rocksalt LaS, (001) in-plane biaxial strain of +2%, no out-of-plane cell relaxation
functional: r2SCAN meta-GGA
resistivity times mean free path, ρλ (in the basal plane): 12.06 10⁻¹⁶ Ω m²
resistivity times mean free path, ρλ (along c): 11.00 10⁻¹⁶ Ω m²
energy relative to the unstrained cell: 13.60 meV/atom
mean in-plane stress, positive in tension: 4.000 GPa